| Compound | System | Theory | Result |
|---|---|---|---|
| [Zr(C10H12N2O8)(H2O)2] dissolved in water | dodecahedral, singlet, ligand bound by 2 amine N and 4 carboxyl O; ligand, in any protonation state: ethylenediaminetetraacetate | B3LYP-D4/C-PCM with no outer waters | r(O–H) for the most positive H 0.972 Å; zero-point vibrational energy (ZPVE) 759.1 kJ/mol; coordination number of the Zr center 8 |
| aqueous [PtCl3(OH)(H2O)2] | octahedral, singlet | B3LYP-D4/C-PCM with no outer waters | r(O–H) for the most positive H 0.976 Å; zero-point vibrational energy (ZPVE) 180.7 kJ/mol; coordination number of the Pt center 6 |